Compound & System & Theory & Remark & Widest Cl–W–O angle [°] & ∠O–W–O [°] \\
\hline
gaseous WCl4(OiPr)2⁺ & doublet, cation of: tetrachlorodiisopropoxotungsten & ωB97X-D3(BJ) & the ion is at best metastable & 94 & 166 \\